Q: What does r²SCAN, with a whole hole give for Rb2Zn2O3 in C2/m (element: O, hole: whole)?
A: The first inflection point of the O K-edge with a full core hole is 531.2 eV, the energy of the first absorption maximum at the oxygen K edge in the full-core-hole (FCH) approximation is 532.4 eV, the full-core-hole (FCH) O 1s photoabsorption cross section at the lowest-energy peak is 0.863 Mb and the O K-edge XAS energy at maximum intensity, E_max (FCH) is 535.5 eV.

Q: What does r²SCAN, with a whole hole give for Ge3Sb2O9 in P63/m (element: O, hole: whole)?
A: The first inflection point of the O K-edge with a full core hole is 532.4 eV, the energy of the first absorption maximum at the oxygen K edge in the full-core-hole (FCH) approximation is 534.1 eV, the full-core-hole (FCH) O 1s photoabsorption cross section at the lowest-energy peak is 1.248 Mb and the O K-edge XAS energy at maximum intensity, E_max (FCH) is 534.1 eV.

Task: estimate the r²SCAN, with a whole hole result for ThTa2O7 in C2/m (element: O, hole: whole).
Answer: first inflection point of the O K-edge with a full core hole 531.6 eV, energy of the first absorption maximum at the oxygen K edge in the full-core-hole (FCH) approximation 532.3 eV, full-core-hole (FCH) O 1s photoabsorption cross section at the lowest-energy peak 0.821 Mb and O K-edge XAS energy at maximum intensity, E_max (FCH) 536.8 eV

Q: What does r²SCAN, with a whole hole give for ZnAl2O4 spinel in Fd-3m (element: O, hole: whole)?
A: The first inflection point of the O K-edge with a full core hole is 534.1 eV, the energy of the first absorption maximum at the oxygen K edge in the full-core-hole (FCH) approximation is 539.12 eV, the full-core-hole (FCH) O 1s photoabsorption cross section at the lowest-energy peak is 1.670 Mb and the O K-edge XAS energy at maximum intensity, E_max (FCH) is 539.1 eV.

Q: What does r²SCAN, with a whole hole give for orthorhombic calcium hafnate (element: O, hole: whole)?
A: The first inflection point of the O K-edge with a full core hole is 532.4 eV, the energy of the first absorption maximum at the oxygen K edge in the full-core-hole (FCH) approximation is 532.9 eV, the full-core-hole (FCH) O 1s photoabsorption cross section at the lowest-energy peak is 1.213 Mb and the O K-edge XAS energy at maximum intensity, E_max (FCH) is 532.9 eV.

Task: estimate the r²SCAN, with a whole hole result for Ba2TiOF6 in Cc (element: O, hole: whole).
Answer: first inflection point of the O K-edge with a full core hole 530.2 eV, energy of the first absorption maximum at the oxygen K edge in the full-core-hole (FCH) approximation 530.7 eV, full-core-hole (FCH) O 1s photoabsorption cross section at the lowest-energy peak 1.130 Mb and O K-edge XAS energy at maximum intensity, E_max (FCH) 530.7 eV

Q: What does r²SCAN, with a whole hole give for Y3AlO in Pm-3m (element: O, hole: whole)?
A: The first inflection point of the O K-edge with a full core hole is 531.6 eV, the energy of the first absorption maximum at the oxygen K edge in the full-core-hole (FCH) approximation is 532.17 eV, the full-core-hole (FCH) O 1s photoabsorption cross section at the lowest-energy peak is 0.912 Mb and the O K-edge XAS energy at maximum intensity, E_max (FCH) is 536.4 eV.

Task: estimate the r²SCAN, with a whole hole result for SrHfGeO5 in C2/c (element: O, hole: whole).
Answer: first inflection point of the O K-edge with a full core hole 532.4 eV, energy of the first absorption maximum at the oxygen K edge in the full-core-hole (FCH) approximation 533.1 eV, full-core-hole (FCH) O 1s photoabsorption cross section at the lowest-energy peak 0.951 Mb and O K-edge XAS energy at maximum intensity, E_max (FCH) 537.6 eV

Q: What does r²SCAN, with a whole hole give for tetragonal strontium molybdate (element: O, hole: whole)?
A: The first inflection point of the O K-edge with a full core hole is 530.9 eV, the energy of the first absorption maximum at the oxygen K edge in the full-core-hole (FCH) approximation is 531.3 eV, the full-core-hole (FCH) O 1s photoabsorption cross section at the lowest-energy peak is 1.237 Mb and the O K-edge XAS energy at maximum intensity, E_max (FCH) is 531.3 eV.